First-principles data

alpha-Al2O3 (space group R-3c), Mg on Al's site next to N on O's site, charge +3, spin 1/2, about C1 symmetry, nucleus: Al with 6 O at 1.84 to 1.97 Å, 2.73 Å from the atom with the most spin by HSE06 -> e²qQ/h of ²⁷Al 3.29 MHz, nuclear quadrupole coupling asymmetry η 0.41, net spin within the atom's Voronoi cell 0.008 electrons, l = 0 projected spin population in the atom's PAW sphere 0.002 electrons, p contribution to the site's PAW-sphere spin magnetisation 0.004 electrons, Nd↑ − Nd↓ in the atom's PAW sphere 0.002 electrons
amorphous InGaZnO₄ quenched at 3 K/ps, O atom (of a hydroxyl; neighbours Ga at 2.04 Å (which has 5 O), Zn at 2.16 Å (5 O), In at 2.18 Å (6 O); H at 1.001 Å; 1.0 Å from the defect) at interstitial H (charge +1; as a hydroxyl; nearest metals Zn at 2.3 Å, Ga at 2.4 Å, Zn at 2.4 Å, In at 2.6 Å and Zn at 2.7 Å), 1 eV broadening, energy scale calibrated to ZnO's measured peak by r²SCAN with half a core hole (remark: such values missed their lab check; a learned potential made the glass) -> oxygen K-edge photoabsorption onset (defined by σ reaching 0.25 Mb) 533.91 eV, O K-edge absorption centroid position in the 528–548 eV window 540.28 eV, O K-edge XAS peak position (1st of 3 peaks) 536.2 eV, photon energy of O K-edge absorption peak 2 of 3 539.5 eV, energy position of peak 3 of 3 in the O K-edge absorption spectrum 541.6 eV
the gas-phase dissociative ionization e⁻ + SiH(NiPr2) → SiH + NiPr2⁺ (rearranged) + 2 e⁻ by CCSD(T)//ωB97X-D3(BJ) (remark: not checked against measurements) -> 0 K thermochemical threshold energy 8.74 eV
interstitial H near the a-Al₂O₃/a-Si₃N₄ interface, 2.3 Å into the amorphous Si3N4 from interface 2, bonded to 1 N at charge +1, bonded to 1 Al + 1 Si at charge -1 by HSE06 (remark: one site in one model; shallow levels aren't counted; its depth differs with its charge) -> thermodynamically stable charge state with EF at the valence band maximum of amorphous Si₃N₄ 1 e, defect charge state with the Fermi level at the conduction band edge of amorphous Si₃N₄ -1 e
w-aluminum nitride, Nᵢ-Zr_Al pair, charge -2, Cs symmetry, local vibrational mode: the 2nd highest of 3, mostly of atoms other than the defect's N by RPBE at r²SCAN's lattice -> harmonic mode frequency ω (72-site supercell, Brillouin zone sampled at one point) 999 1/cm
α-cristobalite SiO₂(101) surface with 4.9 single silanol groups per nm², V atom (in C3H8O2V; bonded to 2 O and H, and to O of the surface) of the adsorbed product of the step O-VO(OiPr)2* → O-VHO(OiPr)* + Me2C=O (earlier: VO(OiPr)3 binds at O-H and loses OiPr as iPrOH), coverage 0.61 per nm² by r²SCAN ΔSCF on r²SCAN+rVV10 geometries (remark: its lab check passed, but had no case like this; its calibration, in a metal, may not carry over; the product may have lower forms; less sure, as electrons probably drifted into a level that the hole pulls down; less sure for a transition metal in a compound) -> binding energy Eb of the vanadium 2p3/2 level with respect to the vacuum level of the surface without adsorbates (calibrated to one measured line) 522.66 eV
Ge(100)(2×1) with two Cl atoms per dimer (one on each Ge), etch step (*Ge)2GeCl2 + H2O(g) → (*Ge)GeCl2(OH) + *GeH (H2O breaking the Ge-Ge back bond; once the site has reacted with 1 Cl2), 1.28 nm² cell by rev-vdW-DF2//r²SCAN+rVV10 (remark: r2SCAN+rVV10 missed its lab check on barriers; a higher saddle may lie on the way; includes the strain of a crowded layer; the saddle covers only a later part of the step) -> E(TS) − E(adsorbed reactants) 0.70 eV, TS energy relative to isolated reactants 0.28 eV, ΔE‡_overall (maximum of Ej − Ei with state j after state i) 0.70 eV
Cl⁺ elimination from PCl₂(NiPr₂)⁺ in vacuum to yield PCl(NiPr₂) by ωB97M-V//ωB97X-D3(BJ) (remark: not checked against measurements; the ion is at best metastable) -> dissociation energy at 0 K 8.16 eV
hydroxylated monoclinic ZrO2(-111), with 4.5 bridging OH per nm², C atom (bonded to 3 H and C; C-C 1.54 Å; one of 2 alike) of intact adsorbed AlEt3, coverage 0.75 per nm² by HSE06 ΔSCF on r²SCAN+rVV10 geometries (remark: its lab check passed, but had no case like this; a bond of the surface opens) -> binding energy Eb of the carbon 1s level with respect to the vacuum level of the surface without adsorbates (calibrated to one measured line) 289.09 eV
Si₄O₅N₂/Si(001) interface, O atom (bonded to 2 Si at 1.61 to 1.68 Å with an angle of 119°; 3.2 Å from the defect's centre; 0.6 Å into the Si from the interface) at a Si dangling bond (backed by three Si, a model of the Pb1 centre) with P in place of the Si (charge 0; 0.9 Å into the Si from the interface) in a stack by PBEsol ΔSCF on HSE06 geometries (remark: atoms' shifts narrowly missed their lab check; one small model of the interface) -> O 1s CLS vs. the same atom with the defect absent 0.08 eV, O 1s binding-energy shift excluding final-state screening, vs. the same atom with no defect 0.08 eV, final-state term of ΔEB(O 1s) relative to the same atom in the defect-free model 0.00 eV
Sn-alloyed SrZrO₃ perovskite with 4 Sn on the Zr sublattice per 8 formula units, one quasi-random cell, stress-free, space group P-1 by r²SCAN+rVV10 (remark: not checked against measurements) -> effective coordination number of Zr 6, maximum atomic displacement of Zr relative to its ideal position 0.00 angstrom, average length of the bonds to tin 2.064 angstrom, shortest Sn bond length 2.048 angstrom, effective coordination number of Sn 6, maximum atomic displacement of Sn relative to its ideal position 0.00 angstrom
bare Mo(110), loss peak (mostly the C-H stretch of CH3 bonded to C; the higher in wavenumber of 2 such) in the infrared difference spectrum (after less before, reacting groups only, field normal to the surface, 20 cm-1 line width) of the step Et* → CH2=CH2* + H* (earlier: Et is adsorbed alone), 1.1 nm² cell by r²SCAN+rVV10 (remark: not checked against measurements; the product may have lower forms) -> IR band strength lost per cell, taken as that of one line with the same peak amplitude 6.9 km/mol
Si(100)-(2×1), with one NH2 and one H on each dimer, and every NH2 on the same side of the row, surface Si atom (bonded to H and 2 Si, and to C of the adsorbate; 1.6 Å below the adsorbate-free surface's top heavy atom) beside reacted C2H4 (inserted into a surface Si-Si bond), coverage 0.85 per nm² by r²SCAN+rVV10 (remark: other products may be lower) -> r(Si-H) 1.50 angstrom, Si-Si bond length (min) 2.34 angstrom, maximum Si–Si bond length 2.36 angstrom, r(Si_surf–C_ads) 1.90 angstrom
solid Cr(C6H7N)(CO)3 (C6H7N has SMILES Nc1ccccc1), molecular crystal, space group P-1, 2 formula units per primitive cell by PBE0-D4//rev-vdW-DF2 (remark: the same calculation in rev-vdW-DF2 missed its lab check on differences between like compounds) -> E_sub (no ZPE or thermal corrections) 119.5 kJ mol⁻¹, ΔH_subl at T = 298 K 113.2 kJ mol⁻¹, van der Waals (D4) contribution to the static-lattice sublimation energy 88.3 kJ mol⁻¹
third transition state in the aqueous cleavage of the Si-O bond of Si(NH2)3-OSiH3 (a cluster model of silicon oxynitride) by H2F3⁻, 3 further explicit waters, etchant at 1 mol/L, associative path; at this point: Si-O forms and H transfer by ωB97M-V/SMD//B3LYP-D4 -> WBI of the Si–O bond to the leaving group 0.63, intrinsic atomic orbital partial charge on the central silicon atom 1.81 e, leaving-oxygen IAO charge -1.02 e, Wiberg bond index of the forming Si–O bond 0.12
isolated Mg adatom at the B-type step (triangular microfacet) on Ag(111) by transition-state theory on r²SCAN+rVV10 (remark: this method missed its lab check on barriers; only a scale, as the barrier is under 3 kT) -> per-path rate constant for adatom hopping on the terrace at 25 °C 4.7e+11 s⁻¹, per-path rate constant for adatom hopping on the terrace at 100 °C 6.3e+11 s⁻¹, per-path rate constant for adatom hopping on the terrace at 250 °C 9e+11 s⁻¹, per-path rate constant for adatom hopping on the terrace at 400 °C 1.1e+12 s⁻¹
HfO₂ in the tetragonal P42/nmc phase with 6.25% silicon and 6.25% tin substitution on the cation sublattice, stress-free, one quasi-random Hf28Si2Sn2O64 cell by r²SCAN (remark: not checked against measurements; the tetragonal cell is distorted, and is tetragonal only on average) -> minimum pseudocubic lattice parameter 5.039 angstrom, intermediate axis length of the pseudocubic unit cell 5.073 angstrom, longest pseudocubic lattice parameter 5.266 angstrom
[Cu(H₂O)₄]^+ + C₇H₃NO₄^2- = [Cu(C₇H₃NO₄)(H₂O)]^- + 3 H₂O (aqueous), ligand, in any protonation state: dipicolinate by r²SCAN-D4/SMD//B3LYP-D4 with no outer waters (remark: the same calculation in ωB97M-V/SMD missed its lab check; the method's mean absolute error on like measurements is 10.1 log units) -> log₁₀ K_bind (25 °C) 16.1
amorphous-phase GeSe₂, one Ne atom, at one cell's bottleneck, in a ring of 10 Ge and 10 Se atoms, centred 2.53 Å from the nearest atom of the undisturbed glass, closest contact Ne to Se 2.77 Å by PBE0-D3(BJ) on r²SCAN+rVV10 geometries (remark: not checked against measurements; a learned potential made the glass; the top is approximate, as no saddle converged) -> permeation barrier (highest point on the lowest-barrier path through the glass, relative to the free gas) 0.41 eV, activation energy for diffusion, from the most stable site to the top of the easiest path through the glass 0.48 eV
substitutional In on an Al site near the amorphous Al₂O₃/amorphous In₃GaZn₂O₈ interface, 0.3 Å into the amorphous Al2O3 from interface 1, at a site bonded to 4 O, Fermi level at the VBM of amorphous In3GaZn2O8, against tetragonal In and fcc Al by HSE06 (remark: one site in one model; a charge may be bound only by the small cell; a hybrid's energy for a metal is a doubtful reference; not checked against measurements) -> ΔEf, charge state +1 3.69 eV
amorphous oxide of In and Zn in the atomic ratio 2:1, Zn atom (bonded to 5 O; 3.94 Å from the defect) at an O vacancy with one H 4.4 Å away (charge -1; as H on metal; the missing O was bonded to 2 In and 2 Zn; the metals nearest to the vacant site are In at 1.8 Å, In at 2.0 Å, Zn at 2.2 Å, Zn at 3.2 Å and In at 3.5 Å) by LAK on r²SCAN geometries (remark: such values missed their lab check; a learned potential made the glass; the structure isn't a minimum in HSE06; it may ionize in a larger cell; metals trap two of the electrons, and in HSE06 such forms are almost never as stable as charge +1) -> C_Q (e²qQ/h) of ⁶⁷Zn -20.0 MHz
initially bare amorphous HfO2, then modified (added HBr: 7.5 per nm²), recoil ejection of Br from the surface, kick along the outward normal to the Br atom, which has no covalent bonds to the surface and lies 2.23 Å below the highest atom, 1.19 nm² cell at 0 K, one trajectory after a recoil of 5.44 eV by r²SCAN molecular dynamics (remark: a learned potential made the glass) -> ΔPE at 14.8 fs 0.31 eV, ΔPE at 29.8 fs 0.87 eV, ΔPE at 44.8 fs 1.45 eV, ΔPE at 61.3 fs 1.99 eV, ΔPE at 79.3 fs 2.48 eV, ΔPE at 98.8 fs 2.87 eV
gaseous SiF2ClI, name: chlorodifluoroiodosilane by binary-encounter-Bethe (BEB) theory on G0W0 levels//ωB97X-D3(BJ) (remark: not checked against measurements) -> electron energy at which the ionization cross section peaks 75 eV
a-Si₂N₂O (1.7 NH₂ nm⁻², 3.4 OH nm⁻², 3.4 NH nm⁻²), etch step (*N)(*O)2Si(NH2) + HF(g) + H2O(g) → (*N)(*O)SiF(NH2) + *OH + H2O(g) (HF breaking the Si-O back bond, with H2O as the proton's relay), at the Si that starts bonded to O at 1.63, O at 1.64, N at 1.71 and N at 1.72 Å, whose 1.63 Å bond breaks, 1.18 nm² cell by r²SCAN+rVV10 (remark: one patch of a glass that a learned potential made; one site of one small amorphous model; the surface is metastable, as it has a lower form) -> calculated Eg of the thin slab before reaction, surface states included 4.44 eV